compound; system; theory; remark; binding energy (positive if bound) relative to 2 separate atoms of interstitial H 3.5 Å into the amorphous SiO2 (Fermi level at the VBM of amorphous La2O3) [eV]
an O vacancy with added 2 H near the interface of amorphous La2O3 on amorphous SiO2; 6.0 Å into the amorphous SiO2 from interface 1; r²SCAN; "one site in one model; the passivant doesn't stay bonded at the defect; includes a wider rearrangement of the stack; an unsure charge correction; not checked against measurements"; -1.94